DFT results

Po1 Rb2 S3 (space group P2₁/c, #14)
functional: r2SCAN+rVV10
calculated least direct gap: 2.04 eV
calculated band gap with spin-orbit coupling: 1.74 eV

Ag1 Ca1 Si3 Sr1 (space group Fmmm, #69)
functional: DFT (r2SCAN)
states at the Fermi level per eV per atom of its element (Sr 4d): 0.11
states at the Fermi level per eV per atom of its element (Ca 3d): 0.15
states at the Fermi level per eV per atom of its element (Ag 4d): 0.012
states at the Fermi level per eV per atom of its element (Si 3p): 0.11